Calculated properties

Crystal  Symmetry  System  Functional  Remark  Result
ordered CdCl$_{1.5}$Br$_{0.5}$  P3m1, No. 156  -  PBE+D3(BJ)  -  m$_h$* (harmonic average over directions) 1.079 mₑ; shear modulus (VRH average) 9.49 GPa; E$_{Hill}$ 24.56 GPa; C$_{11}$ 52.67 GPa; C$_{12}$ 20.79 GPa
Ca$_3$O$_6$S  Cmcm, No. 63  external pressure of 2 GPa  GGA-PBE  doubtful  m$_h$* (harmonic average over directions) 1.499 mₑ
Al$_2$LuO$_6$Y  R32, No. 155  -  GGA-PBEsol  -  m$_h$* (harmonic average over directions) 0.891 mₑ
Al$_2$LaO$_6$Y  P4/mmm, No. 123  -  GGA-PBEsol  doubtful  m$_h$* (harmonic average over directions) 0.836 mₑ